Computed values

ZrNb5N6 (space group C2/m); LDA (VWN); density of states within about 0.4 eV of the Fermi level 0.401 states/eV per atom
HfZrNb2O8 (space group Amm2); DFT-PBEsol (remark: doubtful: the average over energy may be far from the value at the Fermi level itself, and can even change the other way); density of states within about 0.4 eV of the Fermi level 0.572 states/eV per atom
NbTi3O8 (space group C2/m), +1.2% uniaxial strain along [100]; revPBE (remark: doubtful); density of states within about 0.4 eV of the Fermi level 0.362 states/eV per atom
NbSSe (space group P-6m2), +1.5% uniaxial strain along [0001]; GFN1-xTB (tight binding); density of states within about 0.4 eV of the Fermi level 1.038 states/eV per atom; energy relative to the unstrained cell 1.795 meV/atom; uniaxial stress, positive in tension 2.424 GPa
NbWV2O8 (space group Cmm2), +2.4% biaxial strain in the (100) plane, other dimensions held; DFT-PBE; density of states within about 0.4 eV of the Fermi level 0.442 states/eV per atom; spin polarisation near the Fermi level 32.15 %; largest spin moment on one atom 1.754 μB
Ti8CN3 (space group C222), +3.6% biaxial strain in the (001) plane, other dimensions held; MS2; density of states within about 0.4 eV of the Fermi level 0.532 states/eV per atom
Cd2NiH4 (space group Cmmm), on the lattice of Mg2NiH4; DFT-PBEsol; density of states within about 0.4 eV of the Fermi level 0.112 states/eV per atom
ordered W0.5Mo0.5S2 (space group Pmn21); PBE+D3(BJ); density of states within about 0.4 eV of the Fermi level 0.309 states/eV per atom
Nb2CrN3 (space group P-6m2); rSCAN; density of states within about 0.4 eV of the Fermi level 0.372 states/eV per atom; spin polarisation near the Fermi level 51.76 %; largest spin moment on one atom 2.615 μB
Ti3MoS8 (space group P-6m2); GFN1-xTB (tight binding) (remark: doubtful: it relaxed to a cell whose proportions differ from the given one's by over 8%); density of states within about 0.4 eV of the Fermi level 0.527 states/eV per atom
TaWCN (space group P31m), on the lattice of TaNbCN; DFT-PBEsol; density of states within about 0.4 eV of the Fermi level 0.129 states/eV per atom
LuCu6Al6 (space group Immm); PBEsol+SOC; density of states within about 0.4 eV of the Fermi level 0.280 states/eV per atom
Zn3O4 (space group Fd-3m), +2.4% biaxial strain in the (111) plane; DFT-PBE; density of states within about 0.4 eV of the Fermi level 0.832 states/eV per atom
VZr3S2Se6 (space group Pm); PBE+D3(BJ); density of states within about 0.4 eV of the Fermi level 0.359 states/eV per atom; spin polarisation near the Fermi level 59.27 %; largest spin moment on one atom 1.234 μB
NbVN2 (space group Cm); DFT-PBEsol; density of states within about 0.4 eV of the Fermi level 0.183 states/eV per atom; energy relative to the Pmm2 order -8.687 meV/atom
NbO2 (space group C2/m), +2.4% biaxial strain in the (100) plane; r2SCAN+rVV10; density of states within about 0.4 eV of the Fermi level 0.253 states/eV per atom